We ran HSE06 on r2SCAN+rVV10 geometries on a free-standing (101) slab of polar orthorhombic (Pca21) ZrO2 with 8 cation layers (polar axis along c, under +1.5% biaxial strain, clean surfaces) (remark: not checked against measurements; it may have no barrier to the lower form; only metastable) and found that its vacuum level offset ΔE_vac (positive polar face minus negative polar face) is -1.36 eV.
We ran r2SCAN+rVV10 on a free-standing (011) film of 8 cation layers cut from polar orthorhombic (Pca21) HfO2 (polar axis c, with 1 × (O replaced by NH) on each face per 37 Å² cell) (remark: not checked against measurements; it may have no barrier to the lower form; sensitive to the arrangement of H; only metastable) and found that its vacuum level offset ΔE_vac (positive polar face minus negative polar face) is -1.29 eV.
When a free-standing (011) slab of polar orthorhombic (Pca21) Hf0.5Zr0.5O2 with 8 cation layers (P along c, Hf and Zr ordered on alternate planes, adsorption of 1 × (Cl⁻ on the positive side, H⁺ on the negative side) per 37 Å²) is calculated with LDA on r2SCAN+rVV10 geometries (remark: not checked against measurements; sensitive to the arrangement of H), the vacuum level offset ΔE_vac (positive polar face minus negative polar face) is 2.42 eV.